Calculated properties

When neutral Ptᵢ in PdPtGe in P6₃mc (36-atom cell) is calculated with r²SCAN, the maximum displacement of a host atom from its unrelaxed position is 0.451 angstrom.

We ran r²SCAN on neutral Heᵢ in LaZr₈ in I4/mmm (27-atom cell) and found that its maximum displacement of a host atom from its unrelaxed position is 0.256 angstrom.

We ran HSE on a neutral O vacancy (site 2 of 4) in LiScAs2O7 in C2 (33-atom cell) and found that its maximum displacement of a host atom from its unrelaxed position is 0.843 angstrom.

We ran r²SCAN on neutral Hᵢ in CaSc₂Pd₂ in P4/mbm (30-atom cell) and found that its maximum displacement of a host atom from its unrelaxed position is 0.379 angstrom.

We ran HSE on a neutral Mg interstitial in MgCd2Zn4Te7 in R3m (42-atom cell) and found that its maximum displacement of a host atom from its unrelaxed position is 2.756 angstrom.

When neutral Mgᵢ in MgZn₇SSe₇ in Cm (32-atom cell) is calculated with GGA-PBEsol, the maximum displacement of a host atom from its unrelaxed position is 2.521 angstrom.

When neutral Heᵢ in Y₃Si₂ in P4/mbm (30-atom cell) is calculated with r²SCAN, the maximum displacement of a host atom from its unrelaxed position is 0.141 angstrom.

We ran r²SCAN on neutral Heᵢ in AuAg₂GeSe₄ in I4̄ (32-atom cell) (remark: doubtful: the cells may differ in a second way, such as a distortion that only some of them made, so their differences needn't come from the stated change) and found that its maximum displacement of a host atom from its unrelaxed position is 0.480 angstrom.

We ran HSE on neutral Cdᵢ in Cd₃Hg₂Te₅ in Cm (30-atom cell) and found that its maximum displacement of a host atom from its unrelaxed position is 2.741 angstrom.

We ran r²SCAN on neutral Asᵢ in Ga₄Al₃As₇ in P1 (42-atom cell) and found that its maximum displacement of a host atom from its unrelaxed position is 1.191 angstrom.

We ran r²SCAN on neutral Liᵢ in HfZr₃O₈ in I4̄2m (24-atom cell) and found that its maximum displacement of a host atom from its unrelaxed position is 0.293 angstrom.

When neutral Oᵢ in Ba₆Ga₅N in R3̄c (24-atom cell) is calculated with r²SCAN, the maximum displacement of a host atom from its unrelaxed position is 0.329 angstrom.

We ran r²SCAN on neutral Siᵢ in Hf₂ZrPd₄Si₄ in C2/m (33-atom cell) and found that its maximum displacement of a host atom from its unrelaxed position is 0.463 angstrom.

We ran r²SCAN on neutral Cᵢ in TaMo₃Ge₄Si₄ in Pm (24-atom cell) and found that its maximum displacement of a host atom from its unrelaxed position is 0.630 angstrom.

When neutral Liᵢ in Rb₂AuCl in R3̄m (28-atom cell) is calculated with r²SCAN, the maximum displacement of a host atom from its unrelaxed position is 0.473 angstrom.

We ran r²SCAN on a neutral N interstitial in MgCu5 in R32 (24-atom cell) and found that its maximum displacement of a host atom from its unrelaxed position is 0.198 angstrom.